MACE-MPA-0 (machine-learned potential) predicts that body-centered cubic Ni has an energy relative to the face-centred cubic (fcc) structure of 85.15 meV per atom.
MACE-MPA-0 (machine-learned potential) predicts that Cu in Im$\bar{3}$m has an energy relative to the face-centred cubic (fcc) structure of 35.49 meV per atom.
PET-OMAD-S (machine-learned potential) gives Pt in Im-3m an energy relative to the face-centred cubic (fcc) structure of 111.4 meV per atom.
DFT-PBE predicts that epsilon-Mn has an energy relative to the face-centred cubic (fcc) structure of -29.58 meV per atom.
DFT-r2SCAN gives hcp Ag in P6$_{3}$/mmc (remark: doubtful: it includes the strain energy of another functional's geometry) an energy relative to the face-centred cubic (fcc) structure of 4.60 meV per atom.
DFT-r2SCAN predicts that hexagonal close-packed Nb (remark: doubtful: it includes the strain energy of another functional's geometry) has an energy relative to the face-centred cubic (fcc) structure of -15.69 meV per atom.
GFN1-xTB (tight binding) predicts that Ir in P6$_{3}$/mmc has an energy relative to the face-centred cubic (fcc) structure of 22.51 meV per atom.
DFT-PBE predicts that Pd in I4/mmm (remark: doubtful: it includes the strain energy of another functional's geometry) has an energy relative to the face-centred cubic (fcc) structure of 37.17 meV per atom.
DFT-PBEsol predicts that hcp Al in P6$_{3}$/mmc (remark: doubtful: it includes the strain energy of another functional's geometry) has an energy relative to the face-centred cubic (fcc) structure of 33.89 meV per atom.
SevenNet-l3i5 (machine-learned potential) gives beta-Th an energy relative to the face-centred cubic (fcc) structure of 76.71 meV per atom.
SCAN gives Ce in Cmcm (remark: doubtful: it includes the strain energy of another functional's geometry) an energy relative to the face-centred cubic (fcc) structure of 48.97 meV per atom.
EAM (force field) gives hcp Au in P63/mmc (started as hcp) an energy relative to the face-centred cubic (fcc) structure of 1.05 meV per atom.